DFT results

- Pd2Be (I4/mmm, no. 139): RPBE + Boltzmann transport (remark: the same calculation in r2SCAN missed its lab check) λa at 295 K, electron mean free path from (ρλ)_a/ρph,a 27.3 nm, EMFP at 295 K, ∥ c (ρλ product / phonon-limited resistivity) 19.3 nm, current-weighted electron mean free path along the a axis at 295 K 29.9 nm, current-weighted average electronic mean free path in the c direction at 295 K 20.9 nm
- nickeline (NiAs) (P63/mmc, no. 194): r2SCAN + Boltzmann transport (remark: this method missed its lab check; the lattice has imaginary phonons at 295 K in one or more functionals) λa at 295 K, electron mean free path from (ρλ)_a/ρph,a 6.10 nm, EMFP at 295 K, ∥ c (ρλ product / phonon-limited resistivity) 5.24 nm, current-weighted electron mean free path along the a axis at 295 K 6.37 nm, current-weighted average electronic mean free path in the c direction at 295 K 6.28 nm
- L12 PtCu3: PBEsol + Boltzmann transport (remark: the same calculation in r2SCAN missed its lab check) carrier mean free path of the electrons at 295 K, as the ρλ product over the electron-phonon resistivity 25.8 nm, current-weighted electron mean free path at 295 K 29.3 nm
- B2 LuPd: r2SCAN + spin-orbit coupling + Boltzmann transport (remark: the same calculation in r2SCAN missed its lab check) carrier mean free path of the electrons at 295 K, as the ρλ product over the electron-phonon resistivity 10.4 nm, current-weighted electron mean free path at 295 K 10.7 nm
- rock-salt ZrN (Fm-3m): PBEsol + Boltzmann transport (remark: the same calculation in r2SCAN missed its lab check) carrier mean free path of the electrons at 295 K, as the ρλ product over the electron-phonon resistivity 6.06 nm, current-weighted electron mean free path at 295 K 6.28 nm
- B20 RhSi: r2SCAN + spin-orbit coupling + Boltzmann transport (remark: the same calculation in r2SCAN missed its lab check) carrier mean free path of the electrons at 295 K, as the ρλ product over the electron-phonon resistivity 12.0 nm, current-weighted electron mean free path at 295 K 16.2 nm
- L21 LuCu2In: r2SCAN + Boltzmann transport (remark: this method missed its lab check) carrier mean free path of the electrons at 295 K, as the ρλ product over the electron-phonon resistivity 9.81 nm, current-weighted electron mean free path at 295 K 10.6 nm
- Re3N (P-6m2, no. 187): RPBE + Boltzmann transport (remark: the same calculation in r2SCAN missed its lab check) λa at 295 K, electron mean free path from (ρλ)_a/ρph,a 5.82 nm, EMFP at 295 K, ∥ c (ρλ product / phonon-limited resistivity) 5.49 nm, current-weighted electron mean free path along the a axis at 295 K 6.34 nm, current-weighted average electronic mean free path in the c direction at 295 K 5.71 nm
- YRu2Si2 (I4/mmm): r2SCAN + spin-orbit coupling + Boltzmann transport (remark: the same calculation in r2SCAN missed its lab check) λa at 295 K, electron mean free path from (ρλ)_a/ρph,a 8.70 nm, EMFP at 295 K, ∥ c (ρλ product / phonon-limited resistivity) 8.92 nm, current-weighted electron mean free path along the a axis at 295 K 9.16 nm, current-weighted average electronic mean free path in the c direction at 295 K 9.36 nm
- L12 ScPd3 (Pm-3m): r2SCAN + spin-orbit coupling + Boltzmann transport (remark: the same calculation in r2SCAN missed its lab check) carrier mean free path of the electrons at 295 K, as the ρλ product over the electron-phonon resistivity 10.2 nm, current-weighted electron mean free path at 295 K 14.4 nm
- Ir: RPBE + Boltzmann transport carrier mean free path of the electrons at 295 K, as the ρλ product over the electron-phonon resistivity 7.53 nm, current-weighted electron mean free path at 295 K 8.11 nm
- ε-Au3In, axes labelled so that a is shorter than b: r2SCAN + spin-orbit coupling + Boltzmann transport (remark: the same calculation in r2SCAN missed its lab check) λa at 295 K, electron mean free path from (ρλ)_a/ρph,a 7.54 nm, electron mean free path λ along b at 295 K, from the ρλ product and the phonon-limited resistivity 6.30 nm, EMFP at 295 K, ∥ c (ρλ product / phonon-limited resistivity) 7.05 nm, current-weighted electron mean free path along the a axis at 295 K 8.02 nm, current-weighted electron MFP along b at 295 K 6.85 nm, current-weighted average electronic mean free path in the c direction at 295 K 7.49 nm